Relaxed structures from a DFT study of Hf on Si's site at the 90° Shockley partial in Si (Fd-3m)

They can include metastable forms and reference structures, such as a clean host or a free molecule. Learned potentials proposed many of the starting structures, and made any amorphous part.

The defect in the dipole's cell (HfSi575), relaxed in r2SCAN:
576
Lattice="18.8433 -18.9121 -0.0004 21.0148 18.9121 -0.0003 0 0 15.3992" pbc="T T T"
Si 16.441 -13.007 0.025
Si 23.081 -12.995 0.043
Si 18.657 -12.215 0.028
Si 25.253 -12.161 0.042
Si 11.921 -9.867 0.017
Si 25.221 -9.827 0
Si 7.474 -6.66 0.04
Si 9.704 -5.79 0.039
Si 35.327 2.728 0.037
Si 30.703 3.329 0.01
Si 30.703 5.759 0.024
Si 32.932 6.64 0.023
Si 26.251 9.056 0.005
Si 28.492 9.853 0.021
Si 21.754 12.204 0.024
Si 17.339 12.989 0.019
Si 23.97 12.992 0.038
Si 21.008 -16.155 0.082
Si 16.528 -15.369 0.051
Si 9.696 -3.374 0.062
Si 5.069 -2.751 0.094
Si 31.727 -2.738 0.054
Si 37.9 -0.4 0.115
Si 35.611 0.363 0.089
Si 8.648 2.897 0.128
Si 4.34 3.565 0.092
Si 17.254 15.331 0.057
Si 23.874 15.352 0.072
Si 19.421 16.16 0.06
Si 4.743 -0.396 0.242
Si 2.487 0.4 0.159
Si 31.022 -0.474 0.528
Si 9.095 0.619 0.527
Si 11.362 0.63 1.427
Si 28.906 -0.642 1.625
Si 15.74 -0.396 1.715
Si 13.145 -3.475 1.827
Si 28.598 -2.94 1.842
Si 15.444 -2.742 1.833
Si 22.37 -0.389 1.832
Si 18 0.396 1.798
Si 24.611 0.409 1.825
Si 18.28 2.746 1.837
Si 11.775 2.912 1.789
Si 13.989 3.598 1.813
Si 13.087 -13.024 1.95
Si 15.312 -12.215 1.946
Si 21.936 -9.854 1.923
Si 15.288 -9.844 1.919
Si 28.518 -9.796 1.879
Si 17.519 -9.06 1.916
Si 24.13 -9.051 1.92
Si 10.811 -9.031 1.943
Si 30.732 -6.784 1.875
Si 17.551 -6.696 1.883
Si 24.142 -6.712 1.891
Si 13.081 -5.857 1.877
Si 19.782 -5.905 1.885
Si 26.344 -5.949 1.875
Si 32.897 -5.936 1.914
Si 26.393 -3.62 1.856
Si 32.847 -3.592 1.934
Si 19.886 -3.546 1.857
Si 22.119 -2.741 1.863
Si 24.953 2.751 1.87
Si 20.518 3.546 1.862
Si 27.251 3.492 1.875
Si 14.05 5.938 1.853
Si 20.628 5.905 1.883
Si 27.328 5.867 1.905
Si 29.59 6.624 1.936
Si 16.252 6.716 1.862
Si 22.862 6.694 1.9
Si 9.685 6.8 1.869
Si 29.606 9.029 1.945
Si 16.271 9.065 1.885
Si 22.897 9.058 1.922
Si 11.901 9.813 1.876
Si 18.476 9.846 1.911
Si 25.129 9.841 1.935
Si 18.44 12.196 1.937
Si 20.637 12.998 1.948
Si 17.687 -16.148 1.98
Si 19.885 -15.356 1.994
Si 19.779 -13.001 1.958
Si 21.977 -12.207 1.96
Si 10.824 -6.625 1.951
Si 6.318 -5.89 1.97
Si 6.247 -3.517 2.006
Si 34.993 -2.755 1.975
Si 8.467 -2.651 2.022
Si 39.009 0.404 2.023
Si 31.944 2.667 1.979
Si 5.44 2.767 2.027
Si 34.173 3.515 1.964
Si 7.567 3.661 2.04
Si 7.507 5.992 1.972
Si 25.107 12.212 1.96
Si 20.537 15.354 1.979
Si 22.734 16.148 1.999
Si 1.408 -0.405 2.066
Si 34.591 -0.414 2.074
Si 5.813 0.421 2.19
Si 32.299 0.324 2.271
Si 8.09 -0.312 2.383
Si 12.37 -0.304 3.426
Si 28.009 0.324 3.607
Si 14.661 0.407 3.609
Si 12.022 -2.647 3.743
Si 19.084 -0.399 3.736
Si 25.73 -0.399 3.707
Si 14.992 2.751 3.732
Si 10.772 3.76 3.74
Si 18.636 -9.842 3.846
Si 25.221 -9.828 3.849
Si 20.85 -9.05 3.844
Si 27.418 -9.053 3.808
Si 14.167 -9.048 3.84
Si 14.194 -6.667 3.807
Si 20.878 -6.692 3.814
Si 27.418 -6.734 3.799
Si 29.638 -6.057 3.795
Si 16.448 -5.902 3.803
Si 23.092 -5.89 3.813
Si 29.645 -3.755 3.771
Si 16.547 -3.539 3.766
Si 23.193 -3.534 3.789
Si 18.807 -2.75 3.779
Si 25.414 -2.746 3.777
Si 21.345 0.403 3.775
Si 28.39 2.669 3.785
Si 21.608 2.755 3.788
Si 17.213 3.546 3.759
Si 23.871 3.54 3.806
Si 17.317 5.905 3.787
Si 23.97 5.904 3.825
Si 10.777 6.066 3.782
Si 12.995 6.747 3.783
Si 19.535 6.695 3.808
Si 26.226 6.668 3.84
Si 12.995 9.07 3.804
Si 19.569 9.052 3.833
Si 15.19 9.849 3.815
Si 21.784 9.847 3.846
Si 15.16 12.186 3.831
Si 21.006 -16.153 3.927
Si 16.563 -15.346 3.902
Si 16.458 -12.987 3.875
Si 23.081 -12.994 3.891
Si 18.672 -12.202 3.878
Si 25.253 -12.161 3.891
Si 11.929 -9.848 3.867
Si 7.473 -6.657 3.89
Si 9.704 -5.79 3.888
Si 9.694 -3.374 3.912
Si 31.781 -2.887 3.896
Si 5.07 -2.75 3.941
Si 35.719 0.41 3.949
Si 35.367 2.767 3.896
Si 30.725 3.404 3.869
Si 4.339 3.566 3.94
Si 30.714 5.813 3.873
Si 32.951 6.667 3.873
Si 26.255 9.05 3.86
Si 28.492 9.856 3.871
Si 21.754 12.207 3.87
Si 17.342 12.996 3.862
Si 23.969 12.994 3.886
Si 17.248 15.347 3.89
Si 23.875 15.354 3.918
Si 19.427 16.158 3.908
Si 37.97 -0.396 3.96
Si 2.49 0.402 3.995
Si 8.646 2.898 3.978
Si 4.744 -0.394 4.084
Si 31.331 -0.615 4.243
Si 9.091 0.62 4.377
Si 11.356 0.63 5.278
Si 29.152 -0.603 5.402
Si 15.738 -0.394 5.56
Si 17.998 0.4 5.639
Si 11.772 2.912 5.639
Si 28.516 -9.796 5.731
Si 30.727 -6.775 5.735
Si 17.559 -6.687 5.733
Si 24.166 -6.691 5.74
Si 13.082 -5.853 5.727
Si 19.791 -5.898 5.735
Si 26.373 -5.919 5.722
Si 26.443 -3.581 5.701
Si 13.145 -3.473 5.677
Si 19.9 -3.538 5.706
Si 28.662 -2.881 5.678
Si 15.444 -2.74 5.682
Si 22.139 -2.737 5.714
Si 22.461 -0.392 5.694
Si 24.757 0.386 5.697
Si 24.991 2.74 5.726
Si 18.278 2.75 5.683
Si 20.517 3.547 5.707
Si 27.295 3.463 5.739
Si 13.986 3.6 5.663
Si 14.048 5.94 5.702
Si 20.627 5.905 5.73
Si 16.252 6.713 5.715
Si 22.861 6.697 5.746
Si 9.683 6.8 5.72
Si 16.274 9.058 5.74
Si 11.897 9.818 5.732
Si 17.704 -16.138 5.835
Si 19.9 -15.346 5.846
Si 13.107 -12.991 5.803
Si 19.79 -12.991 5.809
Si 15.332 -12.196 5.797
Si 21.987 -12.196 5.811
Si 15.299 -9.828 5.77
Si 21.948 -9.842 5.774
Si 10.814 -9.023 5.796
Si 17.529 -9.049 5.766
Si 24.144 -9.035 5.77
Si 10.825 -6.62 5.802
Si 32.919 -5.997 5.775
Si 6.317 -5.887 5.82
Si 32.873 -3.673 5.791
Si 35.005 -2.773 5.826
Si 31.987 2.73 5.805
Si 34.214 3.556 5.817
Si 27.347 5.851 5.762
Si 7.505 5.992 5.823
Si 29.598 6.642 5.793
Si 29.607 9.042 5.797
Si 22.896 9.06 5.769
Si 18.476 9.849 5.758
Si 25.128 9.844 5.783
Si 18.443 12.201 5.782
Si 25.106 12.215 5.808
Si 20.641 12.998 5.798
Si 20.543 15.353 5.828
Si 22.739 16.149 5.847
Si 6.246 -3.515 5.855
Si 8.466 -2.65 5.871
Si 1.435 -0.4 5.913
Si 34.735 -0.415 5.919
Si 32.495 0.411 5.913
Si 39.052 0.416 5.874
Si 5.437 2.767 5.877
Si 7.565 3.66 5.89
Si 5.807 0.42 6.039
Si 8.086 -0.312 6.233
Si 12.368 -0.304 7.274
Si 28.342 0.28 7.546
Si 14.66 0.408 7.455
Si 16.548 -3.537 7.613
Si 23.215 -3.527 7.636
Si 18.809 -2.748 7.623
Si 25.449 -2.745 7.632
Si 12.021 -2.646 7.593
Si 19.085 -0.397 7.566
Si 25.919 -0.42 7.598
Si 21.347 0.404 7.593
Si 14.992 2.752 7.58
Si 21.61 2.756 7.627
Si 17.212 3.547 7.608
Si 23.874 3.541 7.642
Si 10.77 3.759 7.59
Si 17.316 5.906 7.641
Si 10.776 6.064 7.632
Si 12.994 6.745 7.633
Si 16.466 -12.979 7.728
Si 23.085 -12.988 7.743
Si 18.679 -12.196 7.73
Si 25.258 -12.152 7.742
Si 11.935 -9.837 7.72
Si 18.641 -9.836 7.696
Si 25.229 -9.816 7.7
Si 14.173 -9.041 7.692
Si 20.856 -9.045 7.694
Si 27.428 -9.033 7.659
Si 7.472 -6.653 7.741
Si 14.197 -6.662 7.657
Si 20.887 -6.686 7.662
Si 27.431 -6.708 7.654
Si 29.65 -5.999 7.656
Si 16.451 -5.899 7.652
Si 23.103 -5.885 7.662
Si 9.703 -5.789 7.74
Si 29.642 -3.676 7.653
Si 31.834 -2.904 7.742
Si 28.462 2.66 7.662
Si 30.766 3.427 7.721
Si 30.734 5.83 7.719
Si 23.97 5.905 7.666
Si 19.535 6.696 7.655
Si 26.225 6.669 7.681
Si 32.967 6.681 7.729
Si 12.996 9.067 7.654
Si 19.57 9.052 7.679
Si 26.254 9.052 7.704
Si 15.195 9.836 7.675
Si 21.784 9.847 7.695
Si 28.49 9.862 7.722
Si 15.171 12.168 7.703
Si 21.755 12.207 7.722
Si 17.349 12.988 7.713
Si 23.97 12.995 7.736
Si 17.262 15.338 7.741
Si 21.01 -16.15 7.782
Si 16.574 -15.338 7.757
Si 9.693 -3.373 7.762
Si 5.071 -2.75 7.792
Si 31.846 -0.594 7.85
Si 38.018 -0.389 7.805
Si 35.79 0.428 7.815
Si 35.379 2.778 7.755
Si 8.644 2.897 7.828
Si 4.343 3.57 7.792
Si 23.876 15.355 7.769
Si 19.436 16.159 7.757
Si 4.745 -0.394 7.939
Si 2.493 0.404 7.855
Si 9.087 0.619 8.228
Si 11.355 0.629 9.128
Si 15.738 -0.395 9.403
Si 13.144 -3.474 9.527
Si 19.9 -3.539 9.549
Si 15.443 -2.741 9.53
Si 22.443 -0.391 9.503
Si 17.998 0.398 9.475
Si 24.729 0.389 9.493
Si 18.28 2.748 9.529
Si 11.772 2.911 9.489
Si 20.518 3.548 9.55
Si 13.986 3.598 9.512
Si 15.3 -9.828 9.621
Si 21.942 -9.848 9.625
Si 28.517 -9.792 9.58
Si 10.813 -9.026 9.648
Si 17.529 -9.049 9.617
Si 24.137 -9.044 9.622
Si 30.727 -6.768 9.586
Si 17.559 -6.687 9.582
Si 24.152 -6.703 9.594
Si 32.915 -5.984 9.631
Si 13.081 -5.855 9.578
Si 19.791 -5.898 9.582
Si 26.356 -5.939 9.583
Si 26.405 -3.609 9.575
Si 28.616 -2.934 9.608
Si 22.139 -2.737 9.554
Si 24.984 2.741 9.558
Si 27.285 3.469 9.576
Si 14.049 5.938 9.551
Si 20.628 5.907 9.577
Si 27.342 5.854 9.599
Si 29.594 6.638 9.637
Si 16.252 6.713 9.572
Si 22.862 6.696 9.592
Si 9.684 6.802 9.569
Si 29.606 9.039 9.644
Si 16.274 9.059 9.604
Si 22.897 9.059 9.618
Si 11.898 9.824 9.577
Si 18.478 9.843 9.607
Si 25.129 9.843 9.631
Si 18.447 12.192 9.633
Si 17.698 -16.142 9.694
Si 19.894 -15.35 9.701
Si 13.111 -12.992 9.659
Si 19.786 -12.995 9.663
Si 15.334 -12.195 9.651
Si 21.983 -12.201 9.663
Si 10.824 -6.622 9.653
Si 6.317 -5.888 9.672
Si 32.884 -3.656 9.678
Si 6.245 -3.516 9.708
Si 35.021 -2.781 9.673
Si 8.465 -2.65 9.723
Si 29.016 -0.644 9.687
Si 34.793 -0.422 9.745
Si 32.6 0.443 9.718
Si 39.05 0.413 9.746
Si 31.995 2.738 9.652
Si 5.438 2.768 9.729
Si 34.22 3.556 9.681
Si 7.566 3.661 9.74
Si 7.506 5.993 9.673
Si 25.106 12.214 9.658
Si 20.642 12.997 9.65
Si 20.546 15.353 9.68
Si 22.741 16.149 9.698
Si 1.433 -0.4 9.773
Si 5.806 0.42 9.895
Si 8.085 -0.312 10.086
Si 30.99 -0.58 11.023
Si 12.372 -0.304 11.123
Si 14.664 0.406 11.303
Si 12.022 -2.647 11.443
Si 19.076 -0.4 11.403
Si 21.332 0.404 11.42
Si 14.994 2.75 11.428
Si 10.772 3.761 11.44
Si 18.632 -9.848 11.548
Si 14.163 -9.054 11.542
Si 20.846 -9.055 11.545
Si 27.418 -9.05 11.511
Si 14.192 -6.672 11.507
Si 20.872 -6.697 11.514
Si 27.415 -6.731 11.509
Si 29.635 -6.053 11.519
Si 16.446 -5.905 11.501
Si 23.085 -5.896 11.515
Si 29.637 -3.751 11.538
Si 16.545 -3.541 11.46
Si 23.179 -3.542 11.492
Si 18.806 -2.752 11.467
Si 25.394 -2.754 11.496
Si 31.746 -2.796 11.526
Si 25.652 -0.405 11.484
Si 27.898 0.303 11.519
Si 28.366 2.646 11.513
Si 21.606 2.755 11.471
Si 17.215 3.542 11.457
Si 23.869 3.54 11.483
Si 17.319 5.9 11.491
Si 23.97 5.904 11.512
Si 10.778 6.066 11.481
Si 12.995 6.746 11.48
Si 19.537 6.696 11.505
Si 26.225 6.668 11.527
Si 12.996 9.068 11.5
Si 19.57 9.053 11.533
Si 21.785 9.846 11.545
Si 15.188 9.857 11.533
Si 21.006 -16.155 11.635
Si 16.55 -15.358 11.614
Si 16.453 -12.997 11.582
Si 23.081 -12.994 11.594
Si 18.667 -12.208 11.582
Si 25.253 -12.161 11.593
Si 11.925 -9.858 11.57
Si 25.221 -9.827 11.552
Si 7.473 -6.659 11.592
Si 9.703 -5.79 11.59
Si 9.694 -3.374 11.613
Si 5.069 -2.75 11.644
Si 35.356 2.738 11.622
Si 30.709 3.37 11.575
Si 4.339 3.565 11.644
Si 30.705 5.787 11.557
Si 32.939 6.653 11.578
Si 26.254 9.05 11.552
Si 28.492 9.853 11.574
Si 15.154 12.199 11.57
Si 21.754 12.206 11.573
Si 17.349 12.979 11.559
Si 23.969 12.995 11.586
Si 17.273 15.319 11.589
Si 23.873 15.355 11.621
Si 19.438 16.157 11.608
Si 37.981 -0.396 11.664
Si 2.485 0.4 11.717
Si 35.732 0.38 11.721
Si 8.647 2.897 11.678
Si 4.741 -0.394 11.795
Si 9.092 0.619 12.078
Si 11.36 0.629 12.978
Si 15.742 -0.396 13.253
Si 18.003 0.395 13.325
Si 11.775 2.912 13.339
Si 28.517 -9.798 13.431
Si 30.726 -6.793 13.439
Si 17.544 -6.704 13.432
Si 24.15 -6.703 13.444
Si 13.08 -5.857 13.427
Si 19.775 -5.911 13.433
Si 26.353 -5.929 13.43
Si 19.878 -3.551 13.403
Si 26.414 -3.595 13.418
Si 13.145 -3.476 13.376
Si 28.611 -2.859 13.426
Si 15.445 -2.742 13.379
Si 22.107 -2.745 13.41
Si 29.079 -0.557 13.373
Si 22.336 -0.391 13.376
Si 24.563 0.409 13.379
Si 18.282 2.745 13.379
Si 24.947 2.748 13.419
Si 20.519 3.545 13.399
Si 27.251 3.483 13.436
Si 13.989 3.598 13.361
Si 14.051 5.937 13.4
Si 20.629 5.904 13.427
Si 16.254 6.711 13.419
Si 22.862 6.695 13.44
Si 9.684 6.798 13.419
Si 16.274 9.058 13.449
Si 11.902 9.805 13.431
Si 17.692 -16.151 13.543
Si 13.062 -13.068 13.502
Si 19.782 -13 13.512
Si 15.292 -12.238 13.497
Si 21.979 -12.204 13.512
Si 15.278 -9.861 13.47
Si 21.939 -9.851 13.475
Si 17.51 -9.07 13.466
Si 10.809 -9.033 13.496
Si 24.134 -9.044 13.472
Si 10.823 -6.626 13.502
Si 6.317 -5.889 13.521
Si 32.866 -5.894 13.469
Si 32.841 -3.517 13.506
Si 35.044 -2.798 13.516
Hf 31.82 -0.2 13.466
Si 31.873 2.531 13.486
Si 34.108 3.455 13.516
Si 27.328 5.86 13.457
Si 7.506 5.99 13.523
Si 29.593 6.612 13.491
Si 29.607 9.021 13.496
Si 22.897 9.058 13.467
Si 18.476 9.848 13.461
Si 25.129 9.843 13.479
Si 18.442 12.201 13.49
Si 25.106 12.214 13.507
Si 20.64 12.997 13.502
Si 20.539 15.352 13.535
Si 19.888 -15.355 13.55
Si 6.245 -3.517 13.557
Si 8.466 -2.65 13.573
Si 34.563 -0.508 13.56
Si 1.411 -0.406 13.631
Si 39.014 0.401 13.607
Si 5.439 2.766 13.578
Si 7.567 3.659 13.59
Si 22.735 16.147 13.552
Si 5.809 0.42 13.744
Si 8.088 -0.312 13.935
Si 12.378 -0.304 14.974
Si 27.854 0.302 15.195
Si 14.672 0.406 15.156
Si 29.64 -3.737 15.327
Si 16.541 -3.544 15.314
Si 23.17 -3.547 15.338
Si 18.799 -2.755 15.325
Si 25.382 -2.759 15.332
Si 12.024 -2.646 15.292
Si 19.053 -0.401 15.275
Si 25.616 -0.408 15.281
Si 21.294 0.409 15.307
Si 14.996 2.751 15.28
Si 21.594 2.758 15.331
Si 17.219 3.54 15.308
Si 23.853 3.55 15.345
Si 10.773 3.759 15.289
Si 17.321 5.899 15.339
Si 10.779 6.064 15.331
Si 12.998 6.74 15.331
Si 18.626 -9.854 15.395
Si 14.158 -9.06 15.39
Si 20.839 -9.06 15.394
Si 27.418 -9.049 15.358
Si 14.189 -6.676 15.356
Si 20.866 -6.702 15.362
Si 27.416 -6.729 15.352
Si 29.635 -6.043 15.351
Si 16.442 -5.908 15.352
Si 23.077 -5.901 15.362
Si 28.35 2.635 15.358
Si 23.964 5.911 15.368
Si 19.539 6.693 15.356
Si 26.218 6.679 15.381
Si 12.999 9.06 15.353
Si 19.571 9.051 15.383
Si 21.786 9.843 15.396
Si 15.183 9.869 15.363
Si 15.143 12.216 15.381
